First-principles data

[r2SCAN meta-GGA] wurtzite GaN (P63mc), B on Ga's site next to Sc on Ga's site, charge 0, atom: B with 4 N at 1.61 to 1.74 Å, part of the defect: net Bader charge on B in the ground state = 2.18 e
[r2SCAN meta-GGA] hexagonal BN, complex formed by a C substitutional on B and a C substitutional on N, at the measured lattice, charge 0, atom: B with 2 N at 1.44 to 1.45 Å and 1 C at 1.50 Å, 1.5 Å from the defect: net Bader charge on B in the ground state = 2.12 e, B Bader charge variation ΔQ with respect to the perfect lattice = -0.10 e